DFT results

Formula  Space group  Case  Method  Remark  Formation energy ΔE_f with the Fermi level at the center of the bandgap [eV]
Tc3Se4I  #14  hydrogen interstitial (H_i), in the growth that favours it most  r2SCAN+rVV10 with HSE06 band edges  -  1.72
Y(BH4)3 (yttrium tetrahydroborate)  #226  substitutional hafnium on the yttrium site (Hf_Y), in equilibrium with the phases into which the crystal would decompose  r2SCAN with HSE06 band edges  -  2.11
BaMoO3(SeO3)  #14  substitutional nitrogen on the oxygen site (N_O), site 4e at 0.06 0.02 0.23, in the growth that favours it most  r2SCAN with HSE06 band edges  further charges may be stable  4.14
AgZn2GaO4  I-42m  Tb on Ag's site, in equilibrium with the phases into which the crystal would decompose  r2SCAN with HSE06 band edges  further charges may be stable  0.98
CaNb2O4  #57  substitutional carbon on the oxygen site (C_O), site 8e at 0.01 0.14 0.5, in the growth that favours it most  r2SCAN with HSE06 band edges  further charges may be stable  2.03
ZnInPS  R3m  interstitial H, in the growth that favours it most  r2SCAN with HSE06 band edges  -  1.69
CsNaTe  #129  tellurium interstitial (Te_i), in the growth that favours it most  r2SCAN+rVV10 with HSE06 band edges  further charges may be stable  1.14
kermesite (antimony oxysulfide)  #2  substitutional tellurium on the antimony site (Te_Sb), site 2i at 0.04 0.67 0.13, in the growth that favours it most  r2SCAN+rVV10 with HSE06 band edges  -  0.63
Lu3AlO6  #36  substitutional fluorine on the oxygen site (F_O), site 8b at 0.16 0.02 0.27, in the growth that favours it most  r2SCAN with HSE06 band edges  further charges may be stable  -0.84
La3CuSiS7  #173  vacant silicon site (Va_Si), in the growth that favours it most  r2SCAN with HSE06 band edges  further charges may be stable  2.05
Ba(ClO3)2·H2O  C2/c  O vacancy, site 4e at 0 0.8 0.25, in equilibrium with the phases into which the crystal would decompose  r2SCAN with HSE06 band edges  further charges may be stable  3.19
double perovskite Ba2YSbO6  -  substitutional silicon on the antimony site (Si_Sb), in the growth that favours it most  r2SCAN with HSE06 band edges  further charges may be stable  1.59
NaPO3NH3 (sodium hydrogen phosphoramidate)  #173  nitrogen interstitial (N_i), in equilibrium with the phases into which the crystal would decompose  r2SCAN with HSE06 band edges  -  3.86
AgAl3As2Te2  #115  substitutional magnesium on the aluminum site (Mg_Al), site 2f at 0.5 0.5 0.28, in the growth that favours it most  r2SCAN+rVV10 with HSE06 band edges  further charges may be stable  0.19
NaErO2  #15  substitutional chromium on the erbium site (Cr_Er), site 4e at 0 0.31 0.25, in the growth that favours it most  r2SCAN with HSE06 band edges  -  1.02
BeAl2SiN4  #121  substitutional gallium on the beryllium site (Ga_Be), in the growth that favours it most  r2SCAN with HSE06 band edges  -  -0.79
Li3DySb2  #164  vacant antimony site (Va_Sb), in the growth that favours it most  r2SCAN with HSE06 band edges  further charges may be stable  0.76
PbTeO3  P41  Pb vacancy, in the growth that favours it most  r2SCAN with HSE06 band edges  further charges may be stable  1.66
chalcopyrite magnesium germanium diarsenide  -  hydrogen interstitial (H_i), in the growth that favours it most  r2SCAN with HSE06 band edges  -  1.62
α-dilanthanum trisulfide  -  lithium interstitial (Li_i), in the growth that favours it most  r2SCAN+rVV10 with HSE06 band edges  Its formation energy is below zero at every Fermi level, so either the crystal takes up this defect in bulk, or a competing phase that would limit it isn't listed  -1.24
C16H12K2O6  #14  vacant oxygen site (Va_O), site 4e at 0.42 0.24 0.42, in equilibrium with the phases into which the crystal would decompose  r2SCAN+rVV10 with HSE06 band edges  Its formation energy is below zero at every Fermi level, so either the crystal takes up this defect in bulk, or a competing phase that would limit it isn't listed  -0.52
Ca3Ge2As4  P21/c  As vacancy, site 4e at 0.0 0.56 0.75, in the growth that favours it most  r2SCAN with HSE06 band edges  further charges may be stable  1.22
BaCu2SnS4  #152  substitutional Ho on the Cu site, optimal growth conditions for forming the defect  r2SCAN with HSE06 band edges  further charges may be stable  2.88
AgZn3InS5  #1  substitutional strontium on the silver site (Sr_Ag), site 1a at 0.5 0.52 0.6, in the growth that favours it most  r2SCAN with HSE06 band edges  further charges may be stable  1.09